Calculated properties

According to HSE06, a (110) film of InGaAs2 (about 8 Å thick, with Sb for the outermost As) has an ionization energy of 4.76 eV.
According to LDA, a 2D slab of ilmenite-type SnTiO3 (R-3, rhombohedral) (thickness of 2 layers) has an ionization energy of 4.82 eV.
According to PBEsol, a Gd2S3-type scandium sesquioxide(1 0 0) slab (Pnma, orthorhombic) (slab thickness = 5.6 Å) has an ionization energy of 6.82 eV.
At the r2SCAN+D3(BJ) level, a 2D slab of CaI2 (calcium diiodide) (R-3m, rhombohedral) (thickness of 2 layers) shows an ionization energy of 7.01 eV.
According to HSE06, an InSb2Se(1 0 0) slab (P-1, triclinic) (slab thickness = 8.0 Å) has an ionization energy of 5.19 eV.
At the PBEsol level, the (0 0 1) surface of lisiguangite (CuPtBiS3) (slab thickness = 18.7 Å) shows an ionization energy of 5.04 eV.
At the WC level, an alpha-PbO2-type magnesium difluoride(0 1 0) slab (slab thickness = 11.1 Å) shows an ionization energy of 8.30 eV.
According to HISS, the (010) surface of Cs4RuO4 (C2/m) (9.9 Å film) has an ionization energy of 4.37 eV.
According to HSE06, a RbHgBr3(0 0 1) slab (C2/m, monoclinic) (slab thickness = 5.1 Å) has an ionization energy of 7.45 eV.
According to BEEF-vdW, a ScGa2AlO6(0 0 1) slab (C2/c, monoclinic) (slab thickness = 7.7 Å) has an ionization energy of 6.73 eV.
At the PBEsol level, a KSrRhH6(1 1 0) slab (F-43m, cubic) (slab thickness = 5.4 Å) shows an ionization energy of 4.81 eV.
At the mTASK level, a Cd3Se2Te(0 1 0) slab (Cc, monoclinic) (slab thickness = 11.4 Å) shows an ionization energy of 5.70 eV.
According to PBEsol, a sheet of Cu2ZrS3 has an ionization energy of 5.27 eV.
According to HSEsol, the (100) surface of Rb2MgCl2Br2 (I4/mmm) (5.0 Å film) has an ionization energy of 6.83 eV.
According to r2SCAN, a Pb3CdS4(1 0 0) slab (Imm2, orthorhombic) (slab thickness = 6.1 Å) has an ionization energy of 4.94 eV.
At the PBEsol level, a ScTaCo2Bi2(1 0 0) slab (Pmn21, orthorhombic) (slab thickness = 4.3 Å) shows an ionization energy of 4.06 eV.